Simulation summary

| formula | system | method | remark | log10 of the reactive uptake coefficient at 300 °C, excluding site blocking by the layer |
|---|---|---|---|---|
| CH₃OH(ads) → CH₃O(ads) + H(ads) on Ru(0001) at a CH₂CHCH₂ precoverage of 2.9 nm⁻² | lateral cell area: 1.02 nm² | harmonic transition-state theory on RPBE//rev-vdW-DF2 | any barrier to entering the layer is left out | -11.0 |
| CH₃CH₂I* → CH₃CHI* + H* on Mo(110) already carrying 10.7 × 10¹⁴ O adatoms/cm² | lateral cell area: 1.12 nm² | harmonic transition-state theory on rev-vdW-DF2 | this method missed its lab check on clean surfaces' barriers; the layer has a lower arrangement that the search missed; the layer rearranges into a higher form than its reference, and a lower one may exist; any barrier to entering the layer is left out; further bonds break past the saddle | -2.8 |